First-principles data

Calculations on RbAcMnSe3 (P21/m) with r2SCAN+rVV10 yield a Rb 4p electron count per atom (filled states) of 6.0, a band center ε_4p − E$_{VBM}$ of occupied Rb states of -10.31 eV, a Mn 3d electron count per atom (filled states) of 5.4, a band center ε_3d − E$_{VBM}$ of occupied Mn states of -2.56 eV, an Ac 6d electron count per atom (filled states) of 1.8 and an Ac 5f electron count per atom (filled states) of 0.5.

Calculations on hexagonal WSi2 (P6222) with r²SCAN yield a W 5d electron count per atom (filled states) of 5.5, a band center ε_5d − E$_{VBM}$ of occupied W states of -3.93 eV, a Si 3p electron count per atom (filled states) of 2.7 and a band center ε_3p − E$_{VBM}$ of occupied Si states of -5.93 eV.

Calculations on TlPuBr$_{6}$ (R$\bar{3}$, no. 148) with r2SCAN+rVV10 yield a Tl 6s electron count per atom (filled states) of 2.0, a band center ε_6s − E$_{VBM}$ of occupied Tl states of -3.38 eV, a Tl 6p electron count per atom (filled states) of 0.6, a Pu 6d electron count per atom (filled states) of 2.5, a Pu 5f electron count per atom (filled states) of 5.0 and a band center ε_5f − E$_{VBM}$ of occupied Pu states of -1.29 eV.

Calculations on MgPtAuIn (P4mm, no. 99) with r²SCAN yield an In 5p electron count per atom (filled states) of 2.4 and an occupied In 5p band center relative to the Fermi level of -4.25 eV.

Calculations on Ni$_{3}$P (Cmcm, no. 63) with r²SCAN yield a Ni 3d electron count per atom (filled states) of 8.9, an occupied Ni 3d band center relative to the Fermi level of -2.22 eV, a P 3p electron count per atom (filled states) of 3.8 and an occupied P 3p band center relative to the Fermi level of -6.17 eV.

Calculations on Sc5Sn3 (P63/mcm) with r²SCAN yield a Sc 3d electron count per atom (filled states) of 1.8, an occupied Sc 3d band center relative to the Fermi level of -1.47 eV, a Sn 5s electron count per atom (filled states) of 1.4, an occupied Sn 5s band center relative to the Fermi level of -7.73 eV, a Sn 5p electron count per atom (filled states) of 3.4 and an occupied Sn 5p band center relative to the Fermi level of -2.42 eV.

With r2SCAN+U, we obtain for PbFe$_{3}$O(PO$_{4}$)$_{3}$ (P2$_{1}$/m, no. 11) a Pb 6s electron count per atom (filled states) of 1.9, a band center ε_6s − E$_{VBM}$ of occupied Pb states of -4.75 eV, a Pb 6p electron count per atom (filled states) of 0.8, a band center ε_6p − E$_{VBM}$ of occupied Pb states of -3.72 eV, a Fe 3d electron count per atom (filled states) of 5.6 and a band center ε_3d − E$_{VBM}$ of occupied Fe states of -5.75 eV.

Calculations on Na3LaU2Se6 (C2/m) with r2SCAN+rVV10 yield a La 5d electron count per atom (filled states) of 1.8, a La 4f electron count per atom (filled states) of 0.2, a band center ε_4f − E$_{VBM}$ of occupied La states of -2.68 eV, a U 6d electron count per atom (filled states) of 2.0, a U 5f electron count per atom (filled states) of 3.1 and a band center ε_5f − E$_{VBM}$ of occupied U states of -0.43 eV.

With r²SCAN, we obtain for Sr$_{4}$La$_{2}$MgRu$_{2}$O$_{12}$ (P4/nmm, no. 129) an O 2p electron count per atom (filled states) of 5.1 and an occupied O 2p band center relative to the Fermi level of -3.34 eV.

With r²SCAN, we obtain for Rb$_{2}$TeO$_{4}$ (C2/m, no. 12) a Rb 4p electron count per atom (filled states) of 6.0, a band center ε_4p − E$_{VBM}$ of occupied Rb states of -8.26 eV, a Te 5s electron count per atom (filled states) of 0.7, a band center ε_5s − E$_{VBM}$ of occupied Te states of -7.53 eV, a Te 5p electron count per atom (filled states) of 1.4 and a band center ε_5p − E$_{VBM}$ of occupied Te states of -3.56 eV.

With r²SCAN, we obtain for Y$_{3}$Ga$_{5}$S$_{12}$ (Ia$\bar{3}$d, no. 230) an Y 4d electron count per atom (filled states) of 1.6, a Ga 4s electron count per atom (filled states) of 0.9, a band center ε_4s − E$_{VBM}$ of occupied Ga states of -7.37 eV, a Ga 4p electron count per atom (filled states) of 1.7, a S 3p electron count per atom (filled states) of 4.7 and a band center ε_3p − E$_{VBM}$ of occupied S states of -2.09 eV.

Calculations on Rb2Au3Tl (Pmma) with r²SCAN yield a Tl 6p electron count per atom (filled states) of 2.2 and an occupied Tl 6p band center relative to the Fermi level of -2.13 eV.

With r²SCAN, we obtain for CaFe$_{2}$Si$_{2}$B (P4/mmm, no. 123) a Fe 3d electron count per atom (filled states) of 6.9, an occupied Fe 3d band center relative to the Fermi level of -2.71 eV, a Si 3p electron count per atom (filled states) of 3.1, an occupied Si 3p band center relative to the Fermi level of -3.56 eV, a B 2p electron count per atom (filled states) of 2.6 and an occupied B 2p band center relative to the Fermi level of -3.95 eV.

Calculations on Zr$_{3}$AuC$_{2}$ (P6$_{3}$/mmc, no. 194) with r²SCAN yield a Zr 4d electron count per atom (filled states) of 2.9, an Au 5d electron count per atom (filled states) of 9.6, an occupied Au 5d band center relative to the Fermi level of -4.88 eV, a C 2p electron count per atom (filled states) of 3.3 and an occupied C 2p band center relative to the Fermi level of -3.05 eV.

Calculations on CoTiTaO$_{6}$ (P4$_{2}$nm, no. 102) with r2SCAN+U yield an O 2p electron count per atom (filled states) of 4.9 and a band center ε_2p − E$_{VBM}$ of occupied O states of -3.03 eV.

With r²SCAN, we obtain for Zr2TiIr2In3 (Amm2) a Zr 4d electron count per atom (filled states) of 3.0, an occupied Zr 4d band center relative to the Fermi level of -2.81 eV, a Ti 3d electron count per atom (filled states) of 2.8, an occupied Ti 3d band center relative to the Fermi level of -2.28 eV, an Ir 5d electron count per atom (filled states) of 8.0 and an occupied Ir 5d band center relative to the Fermi level of -3.36 eV.